DFT results

formula; symmetry; theory; bulk modulus K [GPa]
Fe3RhNi8; C2/m, #12; MACE-MPA-0 (machine-learned potential); 209
K2S5 (dipotassium pentasulfide); C2/m, #12; MACE-MPA-0 (machine-learned potential); 17
HfCdGa2; P4/mmm; MACE-MPA-0 (machine-learned potential); 95
ordered CdSnP0.5Sb1.5; C2, #5; MACE-MPA-0+D3(BJ) (machine-learned potential); 43
CdZn3S2Se2; Cmm2; MACE-MPA-0 (machine-learned potential); 57
RuGaO4; P21/c, #14; MACE-MPA-0 (machine-learned potential); 175
Mg2ZrGeO6; R3; MACE-MPA-0 (machine-learned potential); 169
AgZn5; F-43m, #216; r²SCAN; 97
hexagonal NiSe; P63/mmc; PET-OMat-S (machine-learned potential); 110
ordered AgAl0.5Ga0.5S2; I-42m, #121; MACE-MPA-0 (machine-learned potential); 61
LaNi2In; P63/mmc, #194; SevenNet-l3i5 (machine-learned potential); 73
Lu3AlO; Pm-3m, #221; MACE-MPA-0 (machine-learned potential); 83